DFT results

| compound | space group | system | theory | remark | result |
|---|---|---|---|---|---|
| diamond cubic Si | Fd-3m | Al on Si's site next to interstitial H, in its lowest form at each charge | DFT (r2SCAN) | - | Ω_rel at q = 0 12.2 Å³; lower bound over defect orientations of the formation energy change per unit tensile biaxial strain in the (001) plane, defect charge 0 -98 meV/%; max. slope of formation energy vs. (001) biaxial tensile strain across orientational variants of the defect, charge 0 -84 meV/%; strain derivative of the defect formation energy for uniaxial stress along [110] (tensile strain positive), charge state 0, minimum over defect orientations -52 meV/%; dE_f/dε for uniaxial stress ∥ [110] (ε > 0 in tension, q = 0, max. over orientations) -37 meV/% |
| a-HfO2 with a surface OH coverage of 6.7 per nm² | - | reaction O-H* + MoO2Cl2 → O-MoOCl2(OH)*, 1.19 nm² surface unit cell | r²SCAN+rVV10 | one patch of a glass that a learned potential made | H–O separation at the saddle point for the bond that forms 1.16 Å; Mo–O separation at the saddle point for the bond that forms 1.83 Å; O–H separation at the saddle point for the bond that breaks 1.25 Å; lower bound on ν_imag of the transition state 359 1/cm |
| cubic Ge | No. 227 | stretched along [111] with all other stress components relaxed to a constant 2 GPa hydrostatic tension, stress and strain in excess of their hydrostatic values | DFT (r2SCAN) | - | minimum eigenvalue of the acoustic tensor at 15% tensile strain 12.0 GPa |
| tetragonal MoSi2 | No. 139 | C11b structure, [001] tension at a constant hydrostatic pressure of 4 GPa, other stress components relaxed, stress and strain relative to the hydrostatic state | RPBE | past the first instability in r2SCAN | true tensile stress at 12.5% strain 33.5 GPa; true tensile stress at 15% strain 35.6 GPa; true tensile stress at 17.5% strain 36.6 GPa; true tensile stress at 20% strain 36.8 GPa; true tensile stress at 22.5% strain 36.2 GPa; true tensile stress at 25% strain 35.2 GPa |
| amorphous InGaZnO4 (cooled at 3 K/ps) | - | In atom (neighbours O at 2.07, 2.07, 2.11, 2.22 and 2.27 Å; nearest metal Zn at 3.18 Å; 3.2 Å from the defect) at interstitial H (charge 0; as H on metal; nearest metals Zn at 1.7 Å, Zn at 1.7 Å, Ga at 2.8 Å, In at 3.1 Å and In at 3.2 Å) | LAK on r²SCAN geometries | a learned potential made the glass; the structure isn't a minimum in HSE06; this form is never the stable one in HSE06 | local s spin magnetization inside the PAW sphere -0.003 electrons; p-orbital spin population in the atom's PAW sphere -0.002 electrons; local d spin magnetization in the PAW sphere 0.001 electrons |
| cubic GaSb | - | point defect Na_i | HSE06 + a hydrogenic model with r²SCAN's band mass | an unsure finite-size correction; a lower state may be missing; spin-orbit coupling matters here, and is left out; this method missed its lab check | (1+/0) thermodynamic transition level above the valence band edge 0.88 eV; (1+/0) thermodynamic transition level below the conduction band edge 0.00 eV |
| (101) surface of α-cristobalite SiO2 with a single-silanol density of 4.9 nm⁻² | - | O atom (in C2H7O2Si; bonded to O and Si) of the adsorbed product of the step O-SiMe2(NMe2)* + H2O2 → O-SiMe2(OOH)* + HNMe2 (earlier: SiMe2(NMe2)2 binds at O-H and loses NMe2 as HNMe2), adsorbed at a surface density of 0.61 × 10¹⁴ per cm² | r²SCAN ΔSCF on r²SCAN+rVV10 geometries | not checked against measurements; the product may have lower forms | initial-state part of the O 1s shift (relative to O bonded to H and O in gaseous H2O2) -0.19 eV |
| zinc-blende InP | F-43m | vacancy of P next to interstitial H, in its lowest form at each charge | hybrid DFT (HSE06) | - | thermodynamic transition level ε(+2/0) relative to the valence band maximum at a hydrostatic volumetric strain of -1.5% 0.666 eV; thermodynamic transition level ε(+2/0) relative to the valence band maximum at a hydrostatic volumetric strain of +1.5% 0.848 eV; charge transition level ε(+2/0) relative to the VBM at +2% biaxial strain in the (001) plane, most favorable defect orientation 0.688 eV; (+2/0) charge transition level above the VBM at -1% strain under uniaxial stress along [110], most favorable defect orientation 0.643 eV; (+2/0) charge transition level above the VBM at +1% strain under uniaxial stress along [110], most favorable defect orientation 0.740 eV |
| zero-bias junction of FE Hf0.5Zr0.5O2(001) (Pca2_1) with Ta-terminated TaN(111) on both sides | - | 8 cation planes thick, ordered alloy, rock-salt TaN strained to fit the film, abrupt single-domain model, polarization counted from cubic fluorite, polarized from bottom to top, with one O moved from the film's outermost layer into the electrode at the bottom interface, one per 79 Å², neutral cell, planes counted from the interface that the polarization points away from | r²SCAN+rVV10 | not checked against measurements; an electrode reconstructed; the defect is spread over several sites | Fermi-level density of states of cation layer 1 0.21 per eV per cation; Fermi-level density of states of cation layer 2 0.0094 per eV per cation; Fermi-level density of states of cation layer 3 0.00077 per eV per cation; Fermi-level density of states of cation layer 4 8.9e-05 per eV per cation; Fermi-level density of states of cation layer 5 5.8e-05 per eV per cation; Fermi-level density of states of cation layer 6 0.00076 per eV per cation |
| MgCl2(10-14) surface | - | reaction Mg(THF)* + THF(g) → Mg(THF)2* at a top Mg atom (originally bonded to 5 Cl), surface unit cell of 1.56 nm² | HSE06-D3(BJ)//r²SCAN+rVV10 | not checked against measurements; a state may be metastable | energy change on ligand uptake -0.34 eV |
| Si28B24N54C8H10 model of amorphous SiBCN with 8 at.% hydrogen | - | one He atom, at the limiting constriction of one cell, ringed by 5 Si, 2 B and 7 N atoms, centre 1.64 Å from the nearest atom of the unperturbed matrix, nearest contact He–H at 1.75 Å | r²SCAN+rVV10 | not checked against measurements; the glass is a bond-switching model | permeation activation energy EP (maximum along the most favorable pathway through the glass, measured from the free gas) 0.26 eV; overall diffusion barrier along the optimal minimum-energy path (MEP) through the glass, referenced to the lowest-energy site 0.30 eV; zero-point energy (ZPE) correction to the energy barrier for permeation 0.05 eV |
| bare W(110) | - | reaction acetone → C3H5O* + H* (by C-H scission), 1.13 nm² cell, gas at 10 Pa | transition-state theory on rev-vdW-DF2//r²SCAN+rVV10 | this method missed its lab check on sticking probabilities | log10 of the backward rate constant (s⁻¹) at 250 °C 3.9; log10 of the reactive uptake coefficient at 250 °C 0.0 |
| interstitial H near the interface of amorphous Al2O3 on amorphous SiO2 | - | 4.9 Å into the amorphous Al2O3 from interface 2, bonded to 1 O at charge +1, bonded to 2 Al at charge -1 | hybrid DFT (HSE06) | one site in one model; the H stays a proton, with its electrons on the stack's own atoms | net spin moment, q = 0 1 μ_B; length of the shortest bond formed by the H atom, with O, charge state 0 0.999 Å; IAO charge on the hydrogen atom (q = 0) 0.41 e; largest Hirshfeld atomic magnetic moment, on Al, in charge state 0 0.26 μ_B |
| tetragonal (P42/nmc) ZrO2 with Sr on 9.38% of the cation sites and compensating vacancies on 4.69% of the O sites | - | stress-free, one quasi-random Zr29Sr3O61 cell | DFT-PBEsol | not checked against measurements; the tetragonal cell is distorted, and is tetragonal only on average; the cell is held, and may deform if free; nearer to cubic than to tetragonal | direction-averaged optical permittivity 5.33 |
| zinc-blende GaAs | No. 216 | O_As–Si_Ga pair, q = +2 | DFT (r2SCAN) | such values missed their lab check; one k-point can split like atoms by about 0.3 eV | As 3d core-electron binding energy shift ΔCEBE referenced to defect-free bulk (initial-state model, mean of 2 atoms at a distance of 2.8 Å from the defect centre) 0.60 eV; initial-state As 3d core-level binding energy shift relative to the pristine crystal for an atom 3.0 Å from the defect center 0.72 eV; As 3d core-electron binding energy shift ΔCEBE referenced to defect-free bulk (initial-state model, mean of 2 atoms at a distance of 3.9 Å from the defect centre) 0.38 eV; initial-state As 3d core-level binding energy shift relative to the pristine crystal for an atom 4.3 Å from the defect center 0.56 eV; As 3d core-electron binding energy shift ΔCEBE referenced to defect-free bulk (initial-state model, mean of 2 atoms at a distance of 4.6 Å from the defect centre) 0.57 eV; initial-state As 3d core-level binding energy shift relative to the pristine crystal for an atom 4.9 Å from the defect center 0.44 eV |
| reaction [Ta(C2H3O2)(OH)4(H2O)](aq) ⇌ [Ta(C2H3O2)(OH)5]⁻(aq) + H⁺(aq) | - | ligand, in any protonation state: acetate | PBE0-D3(BJ)/SMD//B3LYP-D4 with no outer waters and a literature proton hydration energy | the same calculation in ωB97M-V/SMD missed its lab check; the method's mean absolute error on like measurements is 4.1 log units | pKa value at 25 °C 7.8 |
| orthorhombic MoN | No. 62 | vacancy-assisted ruthenium migration, on the Mo site, paired with a V_Mo, axes b < c < a | optB86b-vdW on r²SCAN geometries | not checked against measurements; the perfect host can distort, which makes this less sure | Eb(solute–vacancy), with Eb > 0 for attraction 0.25 eV |
| MoAl12 | Im-3 | r2SCAN structure | LAK + Boltzmann transport with a constant mean free path | the same calculation in r2SCAN missed its lab check | low-field ordinary Hall constant at 295 K (positive if hole-like) -4.95 ×10⁻¹⁰ m³/C |
| indium zinc oxide (amorphous, 1 In per 3 Zn) | - | O atom (bonded to 4 Zn; 3.10 Å from the defect) at an O vacancy (charge 0; the missing O was bonded to 2 In and 2 Zn; nearest metals In at 1.4 Å, Zn at 2.1 Å, In at 2.7 Å, Zn at 3.2 Å and Zn at 3.3 Å) | DFT (r2SCAN) | not checked against measurements; a learned potential made the glass; includes a lasting rearrangement of the glass; with the core hole its sign may differ | initial-state oxygen 1s core-electron binding energy minus its mean value in the film without defects 0.36 eV; initial-state contribution to the O 1s binding energy shift, referenced to the same atom with no defect present 0.05 eV |
| filled Re3B-type V3PN | - | - | TASK | not checked against measurements | ballistic-limit conductance per cross-sectional area, current crossing the (111) plane 0.704 ×10¹⁵ S/m²; ballistic conductance per area, mean over all planes 0.649 ×10¹⁵ S/m² |
| protolytic cleavage of a ligand from MoCl4 by HN(CH3)2 yielding Mo(N(CH3)2)Cl3 and HCl in the gas phase | - | - | PBE0-D3(BJ)//ωB97X-D3(BJ) | the same calculation in ωB97M-V missed its lab check on transition metals' reaction enthalpies | molar reaction enthalpy ΔrH at T = 298 K 10.5 kJ/mol |
| wurtzite AlN | P63mc | Ga on Al's site, neutral, averaged over directions | r²SCAN + T-matrix and Boltzmann transport | this method missed its lab check | defect density required to reduce the lattice thermal conductivity by 10% at 300 K 7e+18 per cm³; defect density required to reduce the lattice thermal conductivity by 50% at 300 K 1.2e+20 per cm³ |
| gas-phase reaction Ti(CH2SiMe3)(NMe2)3 → Ti(NMe2)3 + CH2SiMe3 | - | - | CCSD(T)//PBE0-D3(BJ) | - | bond strength as the dissociation enthalpy at T = 298 K 299.0 kJ/mol |
| reaction Cu(CF3C(O)CC(CF3)O)(vtms)* → Cu(vtms)* + CF3C(O)CC(CF3)O* on Cu(111) | - | vtms: vinyltrimethylsilane, SiC5H12 | RPBE//rev-vdW-DF2 | this method puts whole depositions too far uphill | surface reaction energy ΔE, each adsorbate in its own cell -0.13 eV |